Calculated properties

Formula & System & Functional & Remark & Result \\
\hline
OH-terminated amorphous SiO2 (4.1 OH nm⁻²) & reaction O-H* + RuO4 → O-RuO3(OH)* at a full inhibitor layer of (dimethylamino)dimethyl(octyl)silane (bound by SiMe2(nOct)(NMe2) + H* → SiC10H23* + C2H7N; 2.8 per nm²), 1.45 nm² slab cell, gas phase at 10 Pa & transition-state theory on optB88-vdW//r2SCAN+rVV10 & not checked against measurements; an unconfirmed saddle; one patch of a glass that a learned potential made; the product can fall back, so it assumes a further step that takes 1 s; the slab has a lower form; with estimated vibrations & log10 of the net rate per site in s⁻¹, ignoring competing reactions (150 °C) -27.1; log10 of the net rate per site in s⁻¹, ignoring competing reactions (250 °C) -24.2; log10 of the net rate per site in s⁻¹, ignoring competing reactions (350 °C) -22.3 \\
bare Pt(111) & reaction Ru(EtCp)(NC4H4) → C11H12NRu* + H* (by C-H scission; Ru(EtCp)(NC4H4) = (ethylcyclopentadienyl)(pyrrolyl)ruthenium), 1.07 nm² cell, gas at 10 Pa & transition-state theory on rev-vdW-DF2//r2SCAN+rVV10 & this method missed its lab check on sticking probabilities; a lower, reacted state exists; its electronic state is in doubt & log10 of the net rate per site in s⁻¹, ignoring competing reactions (150 °C) 4.2; log10 of the net rate per site in s⁻¹, ignoring competing reactions (250 °C) 4.2; log10 of the net rate per site in s⁻¹, ignoring competing reactions (350 °C) 4.1; log10 of the net rate per site in s⁻¹, ignoring competing reactions (450 °C) 4.1 \\
native oxide of molybdenum, modeled as amorphous MoO3 with 4.1 OH per nm² & reaction [C2H3O2]* + MoO2Cl2 → Cl* + [C2H3O2]MoO2Cl* at a full inhibitor layer of acetic acid (bound by AcOH + OH* → C2H3O2* + H2O; 4.1 per nm²), less one molecule per cell,, 1.46 nm² slab cell, gas phase at 10 Pa & transition-state theory on ωB97M-V//r2SCAN+rVV10 & not checked against measurements; a structure isn't fully relaxed; from a constrained structure, not a true saddle; one patch of a glass that a learned potential made; the product can fall back, so it assumes a further step that takes 1 s; the reference layer relaxed to a lower form; with estimated vibrations & log10 of the net rate per site in s⁻¹, ignoring competing reactions (250 °C) -6.0; log10 of the net rate per site in s⁻¹, ignoring competing reactions (400 °C) -7.8; log10 of the net rate per site in s⁻¹, ignoring competing reactions (550 °C) -9.0 \\
Ru (0001), bare & reaction [C6H5N]H* + Hf(OtBu)4 → [C6H5N]Hf(OtBu)3* + tBuOH (Hf(OtBu)4 = tetrakis(tert-butoxo)hafnium) at a full inhibitor layer of aniline (bound by aniline → C6H6N* + ½ H2; 1.9 per nm²), 1.57 nm² slab cell, gas phase at 10 Pa & transition-state theory on optB88-vdW//r2SCAN+rVV10 & not checked against measurements; with estimated vibrations & log10 of the net rate per site in s⁻¹, ignoring competing reactions (150 °C) 3.9; log10 of the net rate per site in s⁻¹, ignoring competing reactions (250 °C) 3.2; log10 of the net rate per site in s⁻¹, ignoring competing reactions (350 °C) 1.9 \\
Si0.5Ge0.5(100), with OH on each dimer's Si and H on its Ge, on alternate sides of the row & reaction Ge-H* + MoO2Cl2 → Ge-MoO2Cl* + HCl, 1.22 nm² cell, gas at 10 Pa & transition-state theory on HSE06-D3(BJ)//r2SCAN+rVV10 & r2SCAN+rVV10 missed its lab check on sticking probabilities; a lower path may exist; a lower, reacted state exists; one random arrangement of the alloy; other bonds change too; with estimated vibrations & log10 of the net rate per site in s⁻¹, ignoring competing reactions (150 °C) -1.7; log10 of the net rate per site in s⁻¹, ignoring competing reactions (250 °C) -1.6; log10 of the net rate per site in s⁻¹, ignoring competing reactions (350 °C) -1.4; log10 of the net rate per site in s⁻¹, ignoring competing reactions (450 °C) -1.4 \\
Cu (111), bare & reaction [C4H9S]* + Ru(C6H6)(chd) → [C4H9S]Ru(C6H6)* + chd (Ru(C6H6)(chd) = (benzene)(1,3-cyclohexadiene)ruthenium) at a full inhibitor layer of butanethiol (bound by BuSH → C4H9S* + ½ H2; 6.1 per nm²), 1.48 nm² slab cell, gas phase at 10 Pa & transition-state theory on r2SCAN+rVV10 & not checked against measurements; from a constrained structure, not a true saddle; the final products' energy is unknown; with estimated vibrations & log10 of the net rate per site in s⁻¹, ignoring competing reactions (150 °C) -90.7; log10 of the net rate per site in s⁻¹, ignoring competing reactions (250 °C) -73.5; log10 of the net rate per site in s⁻¹, ignoring competing reactions (350 °C) -61.7 \\
w-CoO(0001) with a bridging OH density of 5.7 × 10¹⁴ cm⁻² (Co native oxide model) & reaction Mo(cht)(CO)3 → Mo(cht)(CO)2* + CO (Mo(cht)(CO)3 = tricarbonyl(cycloheptatriene)molybdenum), 1.40 nm² slab cell, gas phase at 10 Pa & transition-state theory on r2SCAN+rVV10 & this method missed its lab check on sticking probabilities; an approximate top, which may be no true saddle; includes a rearrangement of the surface; the adsorbed molecule has a nearly broken bond; the saddle may be that of another motion & log10 of the net rate per site in s⁻¹, ignoring competing reactions (150 °C) -7.9; log10 of the net rate per site in s⁻¹, ignoring competing reactions (250 °C) -5.1; log10 of the net rate per site in s⁻¹, ignoring competing reactions (350 °C) -4.2; log10 of the net rate per site in s⁻¹, ignoring competing reactions (450 °C) -3.5 \\
OH-terminated amorphous HfO2 (6.7 OH nm⁻²) & reaction O-H* + SiMe2(nOct)(NMe2) → O-SiMe2(nOct)* + HNMe2 (SiMe2(nOct)(NMe2) = (dimethylamino)dimethyl(octyl)silane), 2.39 nm² slab cell, gas phase at 10 Pa & transition-state theory on ωB97M-V//r2SCAN+rVV10 & r2SCAN+rVV10 missed its lab check on sticking probabilities; a lower path may exist; includes a rearrangement of the surface; one patch of a glass that a learned potential made & log10 of the net rate per site in s⁻¹, ignoring competing reactions (150 °C) -9.2; log10 of the net rate per site in s⁻¹, ignoring competing reactions (250 °C) -5.5; log10 of the net rate per site in s⁻¹, ignoring competing reactions (350 °C) -4.5; log10 of the net rate per site in s⁻¹, ignoring competing reactions (450 °C) -4.7 \\
clean (100)-oriented TiN surface & reaction [C6H9]* + RuO4 → [C6H9]O2RuO2* at a full inhibitor layer of 1-hexyne (bound by BuCCH → C6H9* + ½ H2; 5.6 per nm²), less one molecule per cell,, 1.78 nm² slab cell, gas phase at 10 Pa & transition-state theory on r2SCAN+rVV10 & not checked against measurements; an unconfirmed saddle; its electronic state is in doubt; other bonds change too; the adsorbed precursor is ionized, so this holds only at about one per cell; with estimated vibrations & log10 of the net rate per site in s⁻¹, ignoring competing reactions (150 °C) 4.3; log10 of the net rate per site in s⁻¹, ignoring competing reactions (250 °C) 4.3; log10 of the net rate per site in s⁻¹, ignoring competing reactions (350 °C) 4.2 \\
bare W(110) & reaction Mo(MeCp)(CO)2(NO) → Mo(MeCp)(CO)2(NO)* (between the inhibitors; Mo(MeCp)(CO)2(NO) = dicarbonyl(methylcyclopentadienyl)(nitrosyl)molybdenum) at a full inhibitor layer of butanethiol (bound by BuSH → C4H9S* + ½ H2; 6.1 per nm²), less one molecule per cell,, 1.48 nm² cell, gas at 10 Pa & transition-state theory on r2SCAN+rVV10 & not checked against measurements; from a constrained structure, not a true saddle; the reference layer relaxed to a lower form; the top may be a constrained point on the way into the layer; with estimated vibrations & log10 of the net rate per site in s⁻¹, ignoring competing reactions (150 °C) -10.7; log10 of the net rate per site in s⁻¹, ignoring competing reactions (250 °C) -9.1; log10 of the net rate per site in s⁻¹, ignoring competing reactions (350 °C) -7.9 \\
native copper oxide modeled as Cu2O(100) with 5.6 bridging OH nm⁻² & reaction Si(nPr)(OMe)3 → Si(nPr)(OMe)2* + OMe* (with one of the surface's OH pulled off it and onto the Si in the product's settled form, so that the unit has no bond to the surface; Si(nPr)(OMe)3 = trimethoxy(propyl)silane), 1.43 nm² slab cell, gas phase at 10 Pa & transition-state theory on rev-vdW-DF2//r2SCAN+rVV10 & this method missed its lab check on sticking probabilities; a lower path may exist; a product has no bond to the surface, and might desorb; the product can fall back, so it assumes a further step that takes 1 s; with estimated vibrations & log10 of the net rate per site in s⁻¹, ignoring competing reactions (150 °C) -8.4; log10 of the net rate per site in s⁻¹, ignoring competing reactions (250 °C) -8.2; log10 of the net rate per site in s⁻¹, ignoring competing reactions (350 °C) -9.6; log10 of the net rate per site in s⁻¹, ignoring competing reactions (450 °C) -10.7 \\
hydroxylated hexagonal La2O3(0001), with 10.0 OH per nm² & reaction MoO2Cl2 → MoO2Cl* + Cl* at a full inhibitor layer of butanethiol (bound by BuSH + OH* → C4H9S* + H2O; 5.8 per nm²), less one molecule per cell,, 1.20 nm² cell, gas at 10 Pa & transition-state theory on optB88-vdW//r2SCAN+rVV10 & not checked against measurements; from a constrained structure, not a true saddle; in the adsorbed product the ligand only bridges to the surface; the product can fall back, so it assumes a further step that takes 1 s; the slab has a lower form; the surface has many forms, and lower ones may exist; the top may be a constrained point on the way into the layer; the top of the way in, as none of the reaction's own was located; with estimated vibrations & log10 of the net rate per site in s⁻¹, ignoring competing reactions (250 °C) -7.1; log10 of the net rate per site in s⁻¹, ignoring competing reactions (400 °C) -8.8; log10 of the net rate per site in s⁻¹, ignoring competing reactions (550 °C) -9.8 \\